Computed values

At the rev-vdW-DF2 level, Ir(C2H4)2(acac) adsorbed on Ir(211) precovered with 7.7 NH per nm² (1.82 nm² cell, acac: acetylacetonate) (remark: this method missed its lab check on clean surfaces; it may split as it lands; it binds differently on the clean surface) shows a change in E_ads with respect to the pristine surface (positive = less strongly bound) of 1.74 eV.
According to r2SCAN+rVV10//rev-vdW-DF2, SiH2I on (CH3)3CN-precovered (2.4 nm⁻²) Si-terminated tetragonal MoSi2(112) (in-plane cell area 1.65 nm²) (remark: the same calculation in rev-vdW-DF2 missed its lab check on clean surfaces; the clean surface's cell may differ in width) has a change in E_ads with respect to the pristine surface (positive = less strongly bound) of 0.27 eV.